Calculated properties

| formula | space group | case | theory | electron affinity [eV] |
|---|---|---|---|---|
| NaLuO2 | I41/amd | (001) surface, 5.0 Å film | GGA-PBE | 1.7 |